* Zn diffusion along the coincidence interface of Cu(001) with TiN(001), 13:9 coincidence cell, rotation angle 33.7°, TiN strained by 1.5% and 1.5%: RPBE (remark: the same calculation in r2SCAN missed its lab check; an idealized interface) Zn_Cu–V_Cu pair migration barrier along [110] 0.55 eV, Zn_Cu–V_Cu pair migration barrier along [$\bar{1}$10] 0.55 eV, diffusion barrier of the Zn interstitial or interstitialcy along [110] 0.90 eV, diffusion barrier of the Zn interstitial or interstitialcy along [$\bar{1}$10] 0.90 eV